Simulation summary

formula  case  method  remark  thermochemical onset at 0 K [eV]
gas-phase DEA channel Ir(SiH3)(CO)3 + e⁻ → Ir(CO)3 + SiH3⁻  -  B2GP-PLYP-D3(BJ)//ωB97X-D3(BJ)  not checked against measurements  2.00
gas-phase dissociative electron attachment e⁻ + Cu(acac)(OH2) → Cu(OH2) + acac⁻  acac: acetylacetonato  r2SCAN-D4//ωB97X-D3(BJ)  not checked against measurements  1.23
gas-phase dissociative electron attachment e⁻ + n-C3F7OCF=CF2 → CF2OCFCF2 + C2F5⁻  parent molecule: perfluoro(propyl vinyl ether)  ωB97M-V//ωB97X-D3(BJ)  not checked against measurements  2.01
the gas-phase dissociative ionization e⁻ + SbEt2 → SbEt + C2H5⁺ + 2 e⁻  -  CCSD(T)//ωB97X-D3(BJ)  not checked against measurements  10.17
reaction CF2BrI(g) + e⁻ → CF2Br(g) + I⁻(g)  -  CCSD(T)//ωB97X-D3(BJ)  not checked against measurements  -0.91
process GaHFCl(g) + e⁻ → GaHF(g) + Cl⁺(g) + 2e⁻  -  CCSD(T)//ωB97X-D3(BJ)  not checked against measurements  17.27
gas-phase dissociative electron attachment e⁻ + TeH(tBu) → Te(tBu)⁻ + H  -  PBE0-D3(BJ)//ωB97X-D3(BJ)  not checked against measurements  0.93
the gas-phase dissociative ionization e⁻ + HfOCl → HfO⁺ + Cl + 2 e⁻  -  PBE0-D3(BJ)//ωB97X-D3(BJ)  not checked against measurements  12.15
reaction P(O)H2(g) + e⁻ → P(O)H(g) + H⁻(g)  -  B2GP-PLYP-D3(BJ)//ωB97X-D3(BJ)  not checked against measurements  1.53
the gas-phase dissociative ionization e⁻ + HfClBr → HfCl + Br⁺ + 2 e⁻  -  B2GP-PLYP-D3(BJ)//ωB97X-D3(BJ)  not checked against measurements; includes a large, rough spin-orbit shift; spin-contaminated  16.27
gas-phase dissociative electron attachment e⁻ + InH2(SiMe3) → InH2⁻ + SiMe3  -  ωB97M-V//ωB97X-D3(BJ)  not checked against measurements  1.37
reaction GeH3(NCO)(g) + e⁻ → GeH2(NCO)(g) + H⁻(g)  -  B2GP-PLYP-D3(BJ)//ωB97X-D3(BJ)  not checked against measurements  2.96